crystal	space group	system	theory	valence band maximum below the vacuum level [eV]
La2AsSb	P63/mmc	(11-20) surface, 4.4 Å film	PBEsol	3.6